r²SCAN+rVV10 run on ScAsTe3 (space group C2/m), temperature: 300 finished: LTC in the direction of easiest heat flow at 300 K from the phonon Boltzmann equation at the r2SCAN level = 3.69 W/m·K, average lattice thermal conductivity κ_L at 300 K without isotope scattering (Boltzmann transport equation, r2SCAN) = 1.87 W/m·K, τ_4ph⁻¹/τ_tot⁻¹ for heat-carrying modes (r2SCAN-BTE, T = 300 K) = 9.9 %, MFP below which phonons contribute 50% of κ_lat at 300 K (r²SCAN, BTE) = 14.8 nm, phononic thermal conductivity κ_ph parallel to the crystallographic a axis at 300 K from the BTE at the r2SCAN level = 0.78 W/m·K, κ_L along b at 300 K (r2SCAN, phonon BTE) = 3.69 W/m·K
r2SCAN run on AuCu3-type Sn₃Th finished: ρ = 9.15 g/cm^3, energy of cohesion = 4.35 eV atom⁻¹, electronic density of states at the Fermi level N(E_F) = 0.686 per eV per atom; vs measured: density 9.3 g/cm³ (L12, 298 K, X-ray powder diffraction)
the Boltzmann equation for a metal (on r²SCAN's electron-phonon coupling, with PBEsol's spin-orbit correction) run on Lu3S4 (space group Cmmm), spin-orbit: if heavy finished: intrinsic (phonon-limited) resistivity ρ at 300 K = 23.56 μΩ-cm, r2SCAN electron-phonon resistivity at 300 K in the lowest-resistivity direction, including any SOC correction = 22.13 μΩ-cm, maximum-to-minimum directional resistivity ratio from r2SCAN with any spin-orbit coupling correction = 1.12, electron λ_mfp (300 K, r2SCAN, any SOC correction applied) = 11.1 nm, Drude momentum relaxation time of electrons at 300 K in r2SCAN, with any spin-orbit coupling correction included = 13.1 fs, ρ(300 K) for 8 nm × 8 nm wire (r2SCAN, SOC-corrected where applicable) = 47.1 μΩ-cm
r2SCAN run on LiSc₃Se₄ (space group I4/mmm) finished: volume = 20 Å³ per atom
r2SCAN run on Be3Si6H8F6 (space group C2) finished: formation enthalpy = -1.3 eV atom⁻¹
a fit to the RPA's screening (on r²SCAN's bands) run on Cs3SrSiS4I (space group P21/c) finished: inverse screening length μ = 1.18 Å⁻¹
r2SCAN run on Na₄RuSi (space group P4/nmm) finished: net spin moment = 0.0 μB per atom
r²SCAN+rVV10 run on BaHf₄O₁₂Pd₃ (space group Im3̄) finished: volume = 12 Å³ per atom
r2SCAN run on TlBaAl3O6 (space group P-43m) finished: volume = 20 Å³ per atom
strained cells' stresses (r²SCAN) run on HgTe₂Zn (space group I4̄2d), temperature: 900, bands: hse06, carriers: holes, doping: 19 finished: longitudinal (P-wave) modulus fed into AMSET = 70 GPa
r2SCAN run on Nb₆PbPt (space group Pm3̄) finished: formation enthalpy = -0.2 eV atom⁻¹
r²SCANh run on GaLaO₆RaTi (space group R3) finished: electronic dielectric constant = 4.86, lowest optical phonon frequency ω_opt(Γ) = -27 cm⁻¹, ω_max(Γ) with LO–TO splitting = 742 cm⁻¹